ωB97X-D3(BJ) run on gas-phase conversion of TiClI3 to TiCl2I2 via protonolysis by HCl with release of HI finished: Ti-Cl distance (new bond in the first product) = 2.15 Å, Ti-Cl Mayer bond order (new bond in the first product) = 1.22, Hirshfeld charge on the Ti in the first product = 0.29 e, H-I distance (new bond in the second product) = 1.61 Å, H-I Mayer bond order (new bond in the second product) = 0.99